DFT results

compound  space group  system  theory  result  experimental value
Nb5SiB2 T2 phase  -  -  r2SCAN meta-GGA  magnetization M 0.00 Bohr magnetons per atom  -
LaZnAs2  P4/nmm  -  r2SCAN meta-GGA  ρ_calc 6.59 g/cm^3; energy relative to competing phases 134 meV atom⁻¹; atomization energy per atom 3.70 eV/atom; electronic DOS g(EF) 0.30 per eV per atom  -
AlHSe  Pnma, #62  -  r²SCAN+rVV10  magnetization M 0.00 Bohr magnetons per atom  -
ZnAl2S4  Pc, #7  -  r²SCANh  formation energy -1.23 eV/atom  -
LuBiO2Cl2  Pmma, #51  -  r²SCAN+rVV10  formation energy -2.44 eV/atom  -
Ca3AsN  Pnma  start: r²SCAN  GW (G0W0@r²SCAN)  theoretical VBM–CBM gap 2.11 eV  -
Li4Ba7Co4O17  P-43m, #215  -  r²SCAN+U  maximum on-site magnetic moment 2.96 Bohr magnetons; μ_0M_s 0.00 T; magnetic energy difference ΔE = E_other − EFM (lowest-energy other order) -16 meV per magnetic atom  -
rhombohedral LaCoO3  -  -  r²SCAN+U  ρ_calc 7.32 g/cm^3  density 7280 kg/m³ (298 K, theoretical density from lattice constants)
LiMn2ScSe4  P2_1/c, #14  -  r²SCAN+rVV10  theoretical smallest direct gap 1.27 eV  -
KZn4BiAs2  R-3m, #166  -  r2SCAN meta-GGA  cell volume per atom 24.1 A^3/atom  -
K2PH2  Imm2, #44  -  an optimally tuned hybrid  theoretical VBM–CBM gap 2.96 eV  -
AlCrO3  P2_1/m, #11  -  r²SCAN+U  cell volume per atom 10.6 A^3/atom  -